Simulation summary

aqueous-phase [Co(C6H4O2)(H2O)4], octahedral, quartet, ligand bound by 2 phenolic O; ligand, in any protonation state: catecholate by ωB97M-V/SMD//B3LYP-D4 with no outer waters -> Wiberg bond order from Co to the ligand's phenolic O 0.25, minimum cobalt–water Wiberg bond index 0.12, largest Co–O(water) Wiberg bond index 0.14